Simulation summary

PBE+D3(BJ) predicts that W2MoReSe8 (P3m1) (-2.25% biaxial strain in the (10-10) plane, other dimensions held) has a calculated E$_g$ of 0.0 eV.
r2SCAN+D3(BJ) gives orthorhombic PHF$_2$ (#19) (under biaxial strain of +1% in the (001) plane) a calculated direct gap E$_g$,dir of 3.517 eV.
PBEsol predicts that trigonal ordered Hg$_{0.5}$Zn$_{0.5}$S (#156) (under biaxial strain of +2% in the (11-20) plane) (remark: doubtful: the gap is so narrow that the bands may be inverted) has a direction-averaged hole mass m$_h$ (harmonic mean) of 0.119 m₀.
PBE predicts that B2 CoAl (Pm-3m) has a volume per atom of 12 Å³/atom.
PET-OMat-S (machine-learned potential) predicts that trigonal ordered Sc$_{0.5}$In$_{0.5}$N (#164) has a volume per atom of 12 Å³/atom.
MACE-MPA-0 (machine-learned potential) gives trigonal LaCrTeO$_6$ (#162) a volume per atom of 14 Å³/atom.
rSCAN predicts that orthorhombic ordered Ta$_{0.25}$Nb$_{0.75}$P (#47) has a DOS near E$_F$ (about ±0.2 eV) of 0.683 states/eV per atom.
PBEsol gives monoclinic ordered AlP$_{0.25}$As$_{0.75}$ (#8) a direction-averaged hole mass m$_h$ (harmonic mean) of 0.319 m₀, a polycrystalline shear modulus in the Voigt-Reuss-Hill approximation of 39.43 GPa, an aggregate Young's modulus Y (VRH) of 100.8 GPa, a Poisson's ratio (Hill) of 0.278 and an empirical Vickers hardness estimate of 5.954 GPa.